chalcopyrite CdSiSb2 by TPSS → heat of formation 0.1 eV/atom
ZnHg2SSe2 (space group Imm2, orthorhombic) by MACE-MPA-0 (machine-learned potential) → heat of formation -0.4 eV/atom